First-principles data

According to PET-OMat-S (machine-learned potential), ScBrI2 in P21/m (remark: doubtful: it relaxed to a cell whose proportions differ from the given one's by over 8%) has a bulk modulus of 4 GPa.